First-principles data

formula; space group; case; functional; distance between the In-P neighbours that the load stretches most (at 0% shear strain) [Å]; distance between the In-P neighbours that the load stretches most (at 1.4% shear strain) [Å]; distance between the In-P neighbours that the load stretches most (at 3.5% shear strain) [Å]; distance between the In-P neighbours that the load stretches most (at 7% shear strain) [Å]; distance between the In-P neighbours that the load stretches most (at 10.5% shear strain) [Å]; distance between the In-P neighbours that the load stretches most (at 14% shear strain) [Å]
InP; F-43m, No. 216; ordered alloy with carbon at a site fraction x = 1/8 on the phosphorus sublattice, charge-neutral In8P7C cell with F-43m symmetry, sheared on the (111) plane in the [11-2] direction, remaining stresses relaxed to zero; r2SCAN meta-GGA; 2.591; 2.596; 2.602; 2.614; 2.627; 2.642